Simulation summary

tetragonal P2Pd (I4/mmm) by PBE+D3(BJ) => computed band gap 0.00 eV; vs experiment: P2Pd (C2/c): band gap = 0.65 eV
dhcp Al (P63/mmc), +3% biaxial strain in the (0001) plane by revPBE => density of states within about 0.2 eV of the Fermi level 0.424 states/eV per atom, mean Fermi velocity 12.68 10⁵ m/s, energy relative to the unstrained cell 13.07 meV/atom, mean in-plane stress, positive in tension 3.105 GPa